compound & space group & case & functional & magnetic moment of W in the lowest-energy state [Bohr magnetons] \\
\hline
Ag & Fm-3m & vacancy-mediated tungsten diffusion, substituting for Ag, as a complex with a vacant Ag site & PBEsol on r2SCAN geometries & 0.6 \\